Relaxed structures from a DFT study of B on Be's site in BeO (P63mc)

They can include metastable forms, forms that only their symmetry keeps from distorting, and reference structures, such as a clean host or a free molecule. Many lattices were held, and may come from another functional. Learned potentials proposed many of the starting structures, and made any amorphous part.

A supercell with the defect (1 B, 51 Be and 52 O atoms, charge +1), relaxed in r2SCAN:
104
Lattice="2.6907 -9.321 0 -9.4176 2.3303 0 0 -4.6605 -8.7411" pbc="T T T"
Be -4.039 -10.096 -8.736
Be -5.379 -7.766 -8.737
O 0.003 -12.429 -7.094
O -6.73 -10.097 -7.09
O -4.037 -10.101 -7.084
O -1.339 -10.09 -7.083
O 1.342 -10.088 -7.083
O -5.379 -7.768 -7.084
O -2.68 -7.772 -7.077
O 0 -7.767 -7.113
O -6.737 -5.439 -7.078
O -4.037 -5.437 -7.09
O -1.338 -5.443 -7.083
O -8.08 -3.114 -7.078
O -5.379 -3.106 -7.09
Be -2.69 -10.872 -6.559
Be 0.002 -10.88 -6.559
Be -6.726 -8.542 -6.559
Be -4.035 -8.547 -6.556
Be -1.329 -8.537 -6.596
Be 1.33 -8.536 -6.596
Be -5.385 -6.216 -6.558
Be -2.696 -6.213 -6.56
Be -0.001 -6.231 -6.596
Be -6.723 -3.88 -6.559
Be -4.036 -3.884 -6.557
Be -1.342 -3.886 -6.558
Be -8.076 -1.554 -6.558
O 0.004 -10.882 -4.902
O -6.738 -8.53 -4.902
O -4.019 -8.542 -4.9
O -1.231 -8.479 -4.865
O 1.231 -8.478 -4.865
O -0.001 -6.346 -4.866
O -5.408 -6.21 -4.901
O -2.699 -6.214 -4.901
O -6.723 -3.875 -4.9
O -4.036 -3.883 -4.904
O -1.335 -3.909 -4.903
O -8.08 -1.569 -4.901
O -5.365 -1.531 -4.902
Be -1.325 -10.123 -4.353
Be 1.331 -10.125 -4.354
Be -5.384 -7.765 -4.366
B 0 -7.768 -4.367
Be -2.707 -7.741 -4.353
Be -6.714 -5.406 -4.353
Be -4.051 -5.431 -4.367
Be -1.378 -5.443 -4.354
Be -8.041 -3.106 -4.354
Be -5.369 -3.097 -4.366
Be -2.689 -3.122 -4.367
Be -0.001 -3.11 -4.366
Be -6.723 -0.775 -4.366
O 0.001 -7.768 -2.853
O 1.344 -10.097 -2.722
O -5.38 -7.767 -2.719
O -2.69 -7.767 -2.721
O -6.728 -5.435 -2.721
O -4.038 -5.438 -2.718
O -1.346 -5.441 -2.722
O -8.072 -3.109 -2.722
O -5.38 -3.105 -2.718
O -2.689 -3.109 -2.72
O 0 -3.107 -2.72
O -6.726 -0.777 -2.719
O -4.033 -0.777 -2.721
Be -1.374 -8.562 -2.192
Be 1.375 -8.561 -2.192
Be -4.043 -8.547 -2.18
Be -5.376 -6.217 -2.178
Be -2.698 -6.211 -2.174
Be 0 -6.181 -2.193
Be -6.72 -3.88 -2.174
Be -4.036 -3.884 -2.179
Be -1.348 -3.879 -2.184
Be -5.386 -1.557 -2.178
Be -2.69 -1.562 -2.175
Be 0.006 -1.556 -2.185
Be -8.069 -1.548 -2.185
O -1.337 -8.539 -0.557
O 1.337 -8.541 -0.556
O 0 -6.223 -0.555
O -5.384 -6.214 -0.531
O -2.691 -6.213 -0.532
O -6.727 -3.882 -0.531
O -4.036 -3.883 -0.529
O -1.346 -3.887 -0.537
O -8.071 -1.555 -0.538
O -5.381 -1.55 -0.531
O -2.69 -1.556 -0.531
O -0.001 -1.55 -0.538
O -6.727 0.777 -0.53
Be -2.69 -7.765 -0.002
Be 0 -7.769 -0.002
Be -6.727 -5.434 -0.001
Be -1.347 -5.439 -0.006
Be 1.348 -5.437 -0.006
Be -2.692 -3.11 0
Be 0 -3.107 -0.026
Be -6.726 -0.776 -0.001
Be -4.036 -0.777 -0.001
Be -1.347 -0.778 -0.006
Be -8.072 1.555 -0.001

A supercell with the defect (1 B, 51 Be and 52 O atoms, charge +1), relaxed in HSE06:
104
Lattice="2.6907 -9.321 0 -9.4176 2.3303 0 0 -4.6605 -8.7411" pbc="T T T"
Be -4.039 -10.097 -8.736
Be -5.379 -7.766 -8.737
O 0.003 -12.429 -7.094
O -6.73 -10.097 -7.09
O -4.037 -10.1 -7.084
O -1.339 -10.09 -7.083
O 1.342 -10.088 -7.083
O -5.379 -7.767 -7.084
O -2.679 -7.772 -7.077
O 0 -7.767 -7.113
O -6.738 -5.439 -7.078
O -4.037 -5.437 -7.09
O -1.338 -5.443 -7.083
O -8.08 -3.114 -7.077
O -5.379 -3.106 -7.09
Be -2.69 -10.872 -6.559
Be 0.002 -10.88 -6.559
Be -6.726 -8.542 -6.559
Be -4.035 -8.547 -6.556
Be -1.329 -8.537 -6.594
Be 1.33 -8.535 -6.595
Be -5.385 -6.215 -6.558
Be -2.696 -6.213 -6.56
Be -0.001 -6.232 -6.595
Be -6.723 -3.88 -6.559
Be -4.036 -3.884 -6.557
Be -1.342 -3.886 -6.558
Be -8.075 -1.554 -6.558
O 0.004 -10.882 -4.902
O -6.738 -8.53 -4.902
O -4.019 -8.542 -4.901
O -1.229 -8.478 -4.864
O 1.229 -8.477 -4.864
O -0.001 -6.349 -4.865
O -5.409 -6.211 -4.902
O -2.7 -6.214 -4.902
O -6.723 -3.876 -4.901
O -4.036 -3.883 -4.904
O -1.335 -3.909 -4.903
O -8.08 -1.569 -4.902
O -5.365 -1.531 -4.903
Be -1.324 -10.122 -4.353
Be 1.33 -10.123 -4.354
Be -5.383 -7.765 -4.366
B 0 -7.768 -4.367
Be -2.706 -7.742 -4.353
Be -6.716 -5.406 -4.353
Be -4.051 -5.432 -4.367
Be -1.377 -5.444 -4.354
Be -8.042 -3.107 -4.354
Be -5.369 -3.097 -4.366
Be -2.688 -3.122 -4.367
Be -0.001 -3.109 -4.366
Be -6.723 -0.776 -4.366
O 0.001 -7.768 -2.856
O 1.344 -10.097 -2.722
O -5.38 -7.767 -2.719
O -2.69 -7.767 -2.721
O -6.728 -5.435 -2.721
O -4.038 -5.438 -2.718
O -1.346 -5.441 -2.722
O -8.072 -3.109 -2.722
O -5.38 -3.105 -2.718
O -2.689 -3.109 -2.72
O 0 -3.107 -2.72
O -6.726 -0.777 -2.719
O -4.032 -0.777 -2.721
Be -1.373 -8.561 -2.193
Be 1.373 -8.56 -2.193
Be -4.042 -8.547 -2.18
Be -5.376 -6.216 -2.179
Be -2.698 -6.211 -2.175
Be 0 -6.183 -2.194
Be -6.72 -3.879 -2.175
Be -4.036 -3.884 -2.179
Be -1.347 -3.879 -2.184
Be -5.386 -1.557 -2.178
Be -2.69 -1.562 -2.175
Be 0.006 -1.556 -2.185
Be -8.069 -1.548 -2.185
O -1.337 -8.539 -0.558
O 1.336 -8.541 -0.557
O 0 -6.223 -0.556
O -5.384 -6.214 -0.531
O -2.691 -6.213 -0.532
O -6.727 -3.882 -0.531
O -4.035 -3.883 -0.529
O -1.346 -3.887 -0.537
O -8.072 -1.555 -0.538
O -5.382 -1.55 -0.531
O -2.69 -1.556 -0.531
O -0.001 -1.551 -0.538
O -6.727 0.777 -0.531
Be -2.69 -7.765 -0.002
Be 0 -7.769 -0.001
Be -6.727 -5.435 -0.001
Be -1.347 -5.439 -0.006
Be 1.348 -5.437 -0.005
Be -2.691 -3.11 0.001
Be 0 -3.107 -0.026
Be -6.727 -0.776 -0.001
Be -4.035 -0.777 -0.002
Be -1.347 -0.778 -0.006
Be -8.072 1.555 0

A supercell with the defect (1 B, 51 Be and 52 O atoms, charge +1), relaxed in PBEsol:
104
Lattice="2.6907 -9.321 0 -9.4176 2.3303 0 0 -4.6605 -8.7411" pbc="T T T"
Be 0 -12.429 -8.74
Be -4.039 -10.097 -8.737
Be -5.379 -7.766 -8.737
Be -2.691 -7.771 -8.74
O 0.003 -12.429 -7.093
O -6.73 -10.096 -7.09
O -4.037 -10.1 -7.085
O -1.339 -10.091 -7.083
O 1.343 -10.089 -7.082
O -5.378 -7.767 -7.085
O -2.68 -7.772 -7.077
O 0 -7.767 -7.112
O -6.737 -5.439 -7.078
O -4.037 -5.436 -7.091
O -1.339 -5.443 -7.082
O -8.08 -3.113 -7.077
O -5.379 -3.106 -7.091
Be -2.69 -10.872 -6.559
Be 0.002 -10.88 -6.558
Be -6.725 -8.542 -6.559
Be -4.035 -8.547 -6.556
Be -1.33 -8.538 -6.591
Be 1.331 -8.536 -6.592
Be -5.384 -6.215 -6.558
Be -2.696 -6.213 -6.56
Be -0.001 -6.231 -6.592
Be -6.723 -3.88 -6.559
Be -4.036 -3.884 -6.556
Be -1.342 -3.886 -6.557
Be -8.076 -1.553 -6.558
O 0.004 -10.882 -4.903
O -6.737 -8.53 -4.904
O -4.019 -8.543 -4.902
O -1.232 -8.48 -4.865
O 1.232 -8.478 -4.866
O -0.002 -6.346 -4.866
O -5.408 -6.211 -4.903
O -2.7 -6.214 -4.903
O -6.723 -3.875 -4.902
O -4.036 -3.883 -4.905
O -1.334 -3.908 -4.904
O -8.081 -1.569 -4.903
O -5.366 -1.531 -4.904
Be -1.325 -10.121 -4.354
Be 1.332 -10.121 -4.355
Be -5.382 -7.766 -4.366
B 0 -7.768 -4.367
Be -2.705 -7.744 -4.354
Be -6.717 -5.408 -4.355
Be -4.051 -5.432 -4.367
Be -1.376 -5.444 -4.355
Be -8.045 -3.107 -4.356
Be -5.37 -3.096 -4.367
Be -2.688 -3.122 -4.367
Be -0.001 -3.108 -4.366
Be -6.725 -0.777 -4.366
O 0.001 -7.768 -2.853
O 1.344 -10.097 -2.722
O -5.38 -7.767 -2.72
O -2.689 -7.767 -2.721
O -6.728 -5.435 -2.721
O -4.038 -5.438 -2.719
O -1.346 -5.441 -2.722
O -8.072 -3.109 -2.722
O -5.38 -3.105 -2.719
O -2.689 -3.109 -2.72
O 0 -3.107 -2.72
O -6.725 -0.777 -2.72
O -4.032 -0.777 -2.721
Be -1.371 -8.56 -2.192
Be 1.372 -8.559 -2.192
Be -4.042 -8.547 -2.18
Be -5.377 -6.216 -2.179
Be -2.698 -6.211 -2.175
Be 0 -6.185 -2.192
Be -6.72 -3.879 -2.175
Be -4.036 -3.884 -2.179
Be -1.347 -3.88 -2.184
Be -5.385 -1.557 -2.179
Be -2.69 -1.562 -2.175
Be 0.006 -1.555 -2.184
Be -8.07 -1.548 -2.185
O -1.336 -8.539 -0.557
O 1.336 -8.54 -0.556
O 0 -6.224 -0.554
O -5.385 -6.214 -0.531
O -2.691 -6.213 -0.532
O -6.727 -3.882 -0.532
O -4.036 -3.883 -0.53
O -1.346 -3.887 -0.537
O -8.072 -1.555 -0.537
O -5.382 -1.55 -0.531
O -2.69 -1.556 -0.53
O -0.001 -1.55 -0.537
O -6.727 0.777 -0.531
Be -2.69 -7.765 -0.002
Be -6.727 -5.434 -0.001
Be -1.347 -5.439 -0.004
Be 1.347 -5.438 -0.004
Be 0 -3.107 -0.024
Be -6.727 -0.776 0
Be -4.035 -0.777 -0.001
Be -1.347 -0.777 -0.004
Be -8.072 1.555 0.001

A supercell with the defect (1 B, 51 Be and 52 O atoms, charge +1), relaxed in RPBE:
104
Lattice="2.6907 -9.321 0 -9.4176 2.3303 0 0 -4.6605 -8.7411" pbc="T T T"
Be 0 -12.429 -8.74
Be -4.039 -10.097 -8.737
Be -5.379 -7.766 -8.737
Be -2.691 -7.771 -8.74
O 0.003 -12.429 -7.093
O -6.73 -10.096 -7.09
O -4.037 -10.1 -7.085
O -1.339 -10.091 -7.083
O 1.343 -10.089 -7.082
O -5.378 -7.767 -7.085
O -2.68 -7.772 -7.077
O 0 -7.767 -7.112
O -6.737 -5.439 -7.078
O -4.037 -5.436 -7.091
O -1.339 -5.442 -7.082
O -8.08 -3.113 -7.077
O -5.379 -3.106 -7.091
Be -2.69 -10.872 -6.559
Be 0.002 -10.88 -6.559
Be -6.725 -8.542 -6.56
Be -4.035 -8.548 -6.557
Be -1.33 -8.538 -6.593
Be 1.331 -8.536 -6.593
Be -5.384 -6.215 -6.558
Be -2.696 -6.213 -6.56
Be -0.001 -6.23 -6.594
Be -6.723 -3.88 -6.559
Be -4.036 -3.884 -6.557
Be -1.342 -3.886 -6.558
Be -8.076 -1.553 -6.558
O 0.005 -10.882 -4.903
O -6.737 -8.53 -4.904
O -4.019 -8.543 -4.902
O -1.235 -8.482 -4.866
O 1.235 -8.48 -4.867
O -0.002 -6.342 -4.867
O -5.408 -6.212 -4.903
O -2.7 -6.214 -4.903
O -6.723 -3.875 -4.902
O -4.036 -3.883 -4.905
O -1.334 -3.908 -4.904
O -8.081 -1.568 -4.903
O -5.366 -1.531 -4.904
Be -1.326 -10.122 -4.354
Be 1.332 -10.122 -4.355
Be -5.382 -7.766 -4.367
B 0 -7.768 -4.367
Be -2.706 -7.744 -4.354
Be -6.716 -5.408 -4.355
Be -4.051 -5.432 -4.367
Be -1.376 -5.443 -4.355
Be -8.044 -3.106 -4.355
Be -5.37 -3.096 -4.367
Be -2.688 -3.122 -4.368
Be -0.001 -3.108 -4.367
Be -6.725 -0.777 -4.367
O 0.001 -7.768 -2.849
O 1.344 -10.097 -2.722
O -5.38 -7.767 -2.72
O -2.689 -7.767 -2.721
O -6.728 -5.435 -2.721
O -4.038 -5.438 -2.719
O -1.346 -5.441 -2.722
O -8.072 -3.109 -2.722
O -5.38 -3.105 -2.719
O -2.689 -3.109 -2.72
O 0 -3.107 -2.72
O -6.725 -0.777 -2.72
O -4.032 -0.777 -2.721
Be -1.372 -8.56 -2.191
Be 1.372 -8.56 -2.191
Be -4.042 -8.547 -2.18
Be -5.376 -6.216 -2.179
Be -2.698 -6.211 -2.175
Be 0 -6.184 -2.192
Be -6.72 -3.879 -2.175
Be -4.036 -3.884 -2.179
Be -1.347 -3.88 -2.184
Be -5.386 -1.557 -2.179
Be -2.69 -1.562 -2.175
Be 0.006 -1.555 -2.185
Be -8.07 -1.548 -2.185
O -1.336 -8.539 -0.556
O 1.336 -8.54 -0.555
O 0 -6.224 -0.554
O -5.384 -6.214 -0.531
O -2.691 -6.213 -0.532
O -6.727 -3.882 -0.531
O -4.036 -3.883 -0.53
O -1.346 -3.888 -0.537
O -8.072 -1.556 -0.537
O -5.381 -1.55 -0.531
O -2.69 -1.556 -0.53
O -0.001 -1.55 -0.537
O -6.727 0.777 -0.53
Be -2.69 -7.765 -0.002
Be -6.727 -5.434 -0.001
Be -1.347 -5.439 -0.004
Be 1.347 -5.438 -0.004
Be 0 -3.107 -0.025
Be -6.727 -0.776 0
Be -4.035 -0.777 -0.001
Be -1.347 -0.777 -0.004
Be -8.072 1.555 0
